Calculated properties

InI, sheet by DFT-PBEsol => calculated band gap Eg 1.90 eV
VTiN2 (space group Pmm2), -1% biaxial strain in the (010) plane by DFT-r2SCAN => calculated band gap Eg 0.00 eV
Cs3Cl2Br (space group Immm) by WC => electron effective mass m* 0.38 mₑ
GaInY2S6 (space group P-6m2), at 4.5 GPa by PET-MAD-S 1.6 (machine-learned potential) => cell volume per atom 22.5 Å^3/atom